{"formula": "Al2In2BP5", "sg": "Cm, monoclinic", "xc": "vdW-DF-C09", "remark": "doubtful: the cell and its end members may not have kept one structure", "E_mix (ref. In4BP5 and Al4BP5, both Cm) [meV atom⁻¹]": 3.881}